Simulation summary

| Compound | Space group | Theory | Result |
|---|---|---|---|
| Mg5Al2Sn | I4/mcm, no. 140 | DFT (r2SCAN) | plasma frequency 5.17 eV; rms Fermi velocity 6.98 ×10⁵ m/s; resistivity times mean free path 14.0 ×10⁻¹⁶ Ω m²; lowest plasma frequency 4.85 eV; highest plasma frequency 5.32 eV; resistivity times mean free path along best axis 13.0 ×10⁻¹⁶ Ω m² |
| Zr2OsPtSb2 | I-42d, no. 122 | DFT (r2SCAN) | volume 21.4 Å³/atom |
| Mn2Ni3P | R-3m, no. 166 | DFT (r2SCAN) | resistivity times mean free path along worst axis 19.0 ×10⁻¹⁶ Ω m² |
| Sr3CaSn12 | P4/mmm, no. 123 | DFT (r2SCAN) | absorption of a small sphere in water (400 to 700 nm) 8.9 μm²/μm³; absorption of a small sphere in water (700 to 1350 nm) 1.8 μm²/μm³ |
| CaZnGe2O6 | C2/c, no. 15 | DFT (r2SCAN) | field gradient Vzz (Ca) 2.61 ×10²¹ V/m²; field gradient's asymmetry (Ca) 0.44; quadrupole coupling size (Ca) 2.58 MHz; highest NQR line (Ca) 0.541 MHz; field gradient Vzz (Zn) -9.05 ×10²¹ V/m²; field gradient's asymmetry (Zn) 0.09 |
| CaLa2MnO6 | R-3, no. 148 | r²SCAN+U | electron density of states mass 4.1 m_e; effective density of conduction states at 300 K 2.1e+20 per cm³; distance to the next conduction band of its spin 0.01 eV; hole mass 2.3 m_e; hole density of states mass 5.2 m_e; effective density of valence states at 300 K 3e+20 per cm³ |
| AgCrS2 | R-3m | DFT (r2SCAN) | electron mass (in the ab plane) 0.64 m_e; electron mass (along c) 0.65 m_e |
| Ag2ZnInS4 | I-4 | DFT (r2SCAN) | formation energy -0.49 eV/atom |